DFT results

MgPtCuIn [F-43m] was studied in DFT (r2SCAN), where its density of states within about 0.2 eV of the Fermi level equals 0.279 states/eV per atom and its mean Fermi velocity equals 11.87 10⁵ m/s.